We ran ωB97M-V//ωB97X-D3(BJ) on the gas-phase insertion Ti(N(CH3)2)2Cl2 + SiCl2 → Ti(N(CH3)2)2(SiCl3)Cl and found that its Eckart tunneling coefficient of the highest-lying transition state at 100 °C is 1, its Eckart tunneling coefficient of the highest-lying transition state at 200 °C is 1, its Eckart tunneling coefficient of the highest-lying transition state at 300 °C is 1 and its Eckart tunneling coefficient of the highest-lying transition state at 400 °C is 1.